DFT results

Within B1WC, HfSn2PtS8 (hafnium tin platinum sulfide) (space group P3m1, #156) ((0001) biaxial strain, ε∥ = +3.6%, ε⊥ = 0) is found to have a calculated band gap of 1.53 eV.

Within r2SCAN, Hf5Ni4Ge (hafnium nickel germanide) (space group P4/mmm, #123) is found to have a density of states within about 0.2 eV of the Fermi level of 0.757 states/eV per atom.

Within r2SCAN, ScBi2AlGaN5 (space group Cm) is found to have a mean distance from the Bi site to its 4 nearest neighbours of 2.411 Å.

Within HSE06, Mn3Pt2Fe3 (space group R-3m) (at 3 GPa) (remark: not the ground state; doubtful: the run may have ended in a false, metastable or unconverged electronic or spin state) is found to have a net moment of 2.21 μB/atom.

AgCuHgGeS4 (space group Ama2, #40) (fixed AgCuHgGeSe4 cell) was studied in r2SCAN, where its mean distance to the nearest neighbour equals 2.351 Å and its mean distance from the S site to its 4 nearest neighbours equals 2.565 Å.

CaIn2Sb (calcium indium antimonide) (space group P4/mmm, #123) (fixed CaIn2Bi cell) was studied in HSE06 (remark: doubtful), where its mean Fermi velocity equals 7.443 10⁵ m/s.

CrFe5Al4 (space group P4/mmm) (+1.5% uniaxial strain along [001]) was studied in PBEsol (remark: doubtful), where its density of states within about 0.2 eV of the Fermi level equals 1.017 states/eV per atom and its spin polarisation near the Fermi level equals -50.12 %.

Within MEAM (force field), CoCu2 intermetallic (space group P-3m1, #164) ((0001) in-plane biaxial strain of -1.5%) is found to have an energy relative to the unstrained cell of 5.185 meV/atom and a mean in-plane stress, positive in tension of -4.933 GPa.

Within r2SCAN, CuNb13O33 (copper niobium oxide) (space group C2/m, #12) ((100) biaxial strain, ε∥ = +4.5%, ε⊥ = 0) is found to have an energy relative to the unstrained cell of 60.76 meV/atom and a mean in-plane stress, positive in tension of 12.90 GPa.

Within r2SCAN, CrRuP (chromium ruthenium phosphide) (space group Pnma, #62) (under 2.5 GPa) is found to have a longest distance from P to its first shell of neighbours of 2.653 Å and a change in volume of -1.299 %.

Within LDA, argon (space group Im-3m, #229) (under 2 GPa) is found to have a calculated band gap of 8.32 eV. Experiment gives Ar (solid, Fm-3m) at ambient pressure a band gap of 14.3 eV (solid, not at room temperature).

Within TPSS, VS3 (vanadium sulfide) (space group Cmcm, #63) (under 1 GPa) is found to have a density of states within about 0.2 eV of the Fermi level of 0.339 states/eV per atom.

Mn3AlTe6 (manganese aluminum telluride) (space group Pm, #6) was studied in LDA, where its net moment equals 0.92 μB/atom.

Within HLE16, C5H5ClIP (space group P21/m, #11) (remark: doubtful) is found to have a mean electron mass of 4.80 m_e.

scheelite-type yttrium orthovanadate was studied in PBEsol, where its hole mass (harmonic mean over directions) equals 2.083 m_e.

Within PBEsol, Cd3MgS3Se (space group P4/mmm) is found to have a volume of 20.0 Å³/atom.

Within MS-B86bl, L12 Ni3Sn (space group Pm-3m, #221) (uniaxial strain ε = +2.4% along [001]) (remark: doubtful: the average over energy may be far from the value at the Fermi level itself, and can even change the other way) is found to have a density of states within about 0.2 eV of the Fermi level of 0.663 states/eV per atom.

Within PBEsol, Ba2UAu2S5 (barium uranium gold sulfide) (space group C2/m, #12) is found to have an energy of formation of -1.29 eV/atom.

Within evGW0@PBEsol, Ba2ZrTiO6 (barium zirconium titanium oxide) (space group P4/mmm, #123) is found to have an onset of strong absorption (10 per μm) of 4.978 eV, a reflectance at 589 nm of 13.19 %, a refractive index at 589 nm of 2.140, an extinction coefficient at 589 nm of 0.000, a refractive index at 193 nm of 2.040 and an extinction coefficient at 193 nm of 0.869.

Within r2SCAN, Pb3SnTe4 (lead tin telluride) (space group C2/m, #12) ((001) in-plane biaxial strain of -0.5%) is found to have a calculated smallest direct gap of 0.774 eV.

NaSbV4O12 (space group P-1, #2) was studied in HSE06, where its calculated smallest direct gap equals 2.448 eV.

Within PET-OMat-S (machine-learned potential), CuMn3Ag2 intermetallic (space group Pm, #6) (remark: doubtful) is found to have an energy of formation of 0.30 eV/atom.

Within PBEsol, InMgTiCl6 (indium magnesium titanium chloride) (space group P312, #149) (fixed InCdTiCl6 cell) is found to have a mean distance to the nearest neighbour of 2.519 Å and a mean distance from the Mg site to its 6 nearest neighbours of 2.528 Å.

Cd3HgZn3S7 (cadmium mercury zinc sulfide) (space group R3m, #160) was studied in HSE06, where its calculated smallest direct gap equals 1.708 eV.

InLaS2 (indium lanthanum sulfide) (space group R-3m, #166) was studied in HSE06, where its calculated band gap equals 0.00 eV.

Within SevenNet-l3i5 (machine-learned potential), SrY2Cl8 (strontium yttrium chloride) (space group P4/mmm, #123) is found to have a lowest optical phonon at the zone centre (negative if imaginary) of -67.71 cm⁻¹.

Ti2Zn3Al3 intermetallic (space group Pmmm, #47) was studied in MACE-MPA-0 (machine-learned potential), where its lowest optical phonon at the zone centre (negative if imaginary) equals 128.0 cm⁻¹.

Within SCAN, Hg2SnS2Te (space group P3m1) is found to have a density of states within about 0.2 eV of the Fermi level of 0.258 states/eV per atom.

Within HSE06, Hf6Co4Cu5Au intermetallic (space group Amm2, #38) (under 12 GPa) is found to have a volume of 14.6 Å³/atom.

GaAlSe2 (gallium aluminum selenide) (space group I4/mcm, #140) ((001) in-plane biaxial strain of +1.5%) was studied in PET-MAD-S 1.6 (machine-learned potential), where its energy relative to the unstrained cell equals 1.874 meV/atom and its mean in-plane stress, positive in tension equals 0.810 GPa.

Within r2SCAN, MgCd4O5 (space group I4/m) is found to have an energy of formation of -1.57 eV/atom.

Within PET-MAD-S 1.6 (machine-learned potential), In3Al3PSb5 (space group Pmm2, #25) (remark: doubtful: it relaxed to a cell whose proportions differ from the given one's by over 8%) is found to have a bulk modulus of 52 GPa.